Calculated properties

Sc2W2C3 [P-1] by GGA-PBEsol => density of states within about 0.4 eV of the Fermi level 0.341 states/eV per atom
ordered Ba0.5Ca0.5CuSi [P-3m1, No. 164], neutral point defect V_Ca, 24-atom host supercell by GGA-PBEsol => mean outward shift of the defect site's first shell of neighbours -0.011 Å, largest shift of a host atom 0.040 Å
Ruddlesden–Popper Sr3Ti2O7 [I4/mmm], Sn substituting for Ti, 1 in 8 by rev-vdW-DF2 (remark: doubtful: it includes the strain energy of another functional's geometry) => substitution energy 5.94 eV
LaRu2GeSi(100) surface [I4mm, No. 107], film thickness 8.5 Å by HSE12 (remark: doubtful: it includes the strain energy of another functional's geometry) => surface energy 2.20 J/m²